Computed values

At the GGA-PBEsol level, RuCo₂GeSi₂ (space group P4mm) shows a bulk modulus B0 of 204 GPa.
According to MEAM (force field), V₅Ni (space group Cmmm) (at a pressure of 3 GPa) has a frequency of the lowest Γ-point optical mode (negative values denote imaginary frequencies) of 122.9 cm⁻¹.
At the PET-OMAD-S (machine-learned potential) level, Cs₂AgRhH₆ (space group P3̄m1) shows an arithmetic mean of the Voigt and Reuss shear moduli of 9.80 GPa, a polycrystalline Young's modulus (Hill) of 25.57 GPa, a C11 of 30.17 GPa, a C12 of 12.65 GPa, a C13 of 2.97 GPa and a C33 of 123.8 GPa.
At the GGA-PBEsol level, BaCaBiF (space group P4/nmm) (remark: doubtful) shows an εs of 17.4.